formula; space group; case; theory; remark; mean electron mass [electron masses]
Ba4InNbO8; C2/m; at 3 GPa; PBE; doubtful; 2.28